Simulation summary

Q: What does r²SCAN give for orthorhombic Al1 Co3 V2 (space group Cmmm, #65)?
A: The bulk modulus K is 202 GPa.

Q: What does r²SCAN give for ScRhB4 (space group Cmmm)?
A: The bulk modulus K is 235 GPa.

Q: What does r²SCAN give for monoclinic Hf1 Mg3 N6 Zr2 (space group C2/m, #12)?
A: The bulk modulus K is 192 GPa.

Q: What does r²SCAN give for rhombohedral In1 Ir1 Mg2 O6 (space group R3, #146)?
A: The bulk modulus K is 170 GPa.

Q: What does r2SCAN+rVV10 give for monoclinic Br1 Cl2 Y2 (space group C2/m, #12)?
A: The bulk modulus K is 37 GPa.

Task: estimate the r²SCAN result for tetragonal Al4 Ni3 Pd1 (space group P4/mmm, #123).
Answer: bulk modulus K 174 GPa

Task: estimate the r²SCAN result for Y3TaB7 (space group Cmcm).
Answer: bulk modulus K 169 GPa

Q: What does r²SCAN give for tetragonal ordered Fe3Ga0.5Al0.5 (space group P4/mmm, #123)?
A: The bulk modulus K is 173 GPa.

Task: estimate the r²SCAN result for cubic Ge1 Ir1 Mn3 (space group P2_13, #198).
Answer: bulk modulus K 136 GPa

Q: What does r²SCAN give for LaY2In2 (space group P4/mbm)?
A: The bulk modulus K is 52 GPa.

Task: estimate the r2SCAN+U result for CoPdO3 (space group R-3).
Answer: bulk modulus K 190 GPa

Task: estimate the r2SCAN+rVV10 result for orthorhombic Co1 Nb3 Se8 (space group Pmm2, #25).
Answer: bulk modulus K 46 GPa